{"compound": "Zr6CoPd2", "space_group": "I4/mcm", "method": "DFT (r2SCAN)", "heat of formation [eV atom⁻¹]": -0.36}
{"compound": "monoclinic CuAsO4", "space_group": "No. 15", "method": "DFT (r2SCAN)", "atomic volume [A^3/atom]": 13.5}
{"compound": "NaErTe2", "space_group": "R-3m", "method": "r²SCAN+rVV10", "remark": "4f moments left out", "net spin moment [μ_B/atom]": 0.00}
{"compound": "hexagonal ReVSc2C4", "space_group": "No. 187", "method": "DFT (r2SCAN)", "calculated bandgap [eV]": 0.00}
{"compound": "cubic Ni3ZnO4", "space_group": "No. 221", "method": "DFT (r2SCAN)", "crystal density [g/cm^3]": 6.90, "ΔE vs. competing phases [meV per atom]": 30, "atomization energy per atom [eV atom⁻¹]": 4.60}
{"compound": "orthorhombic AgMg2Ba", "space_group": "No. 63", "method": "DFT (PBE)", "modulus of elasticity in shear [GPa]": 15, "E [GPa]": 37}
{"compound": "cubic zirconium trihydride", "space_group": "No. 223", "method": "DFT (PBEsol)", "net spin moment [μ_B/atom]": 0.00}
{"compound": "orthorhombic gallium antimonate", "space_group": "No. 65", "method": "DFT (r2SCAN)", "calculated bandgap [eV]": 1.93}
{"compound": "tetragonal Pt2LaAs2", "space_group": "No. 129", "method": "DFT (r2SCAN)", "atomic volume [A^3/atom]": 19.8}
{"compound": "LuZr2Pt2", "space_group": "P42/mnm", "method": "DFT (r2SCAN)", "atomic volume [A^3/atom]": 20.4}
{"compound": "tetragonal SnInCd2K", "space_group": "No. 129", "method": "DFT (r2SCAN)", "net spin moment [μ_B/atom]": 0.00}
{"compound": "hexagonal BeLiSb", "space_group": "No. 186", "method": "an optimally tuned hybrid with spin-orbit coupling", "calculated bandgap [eV]": 1.17}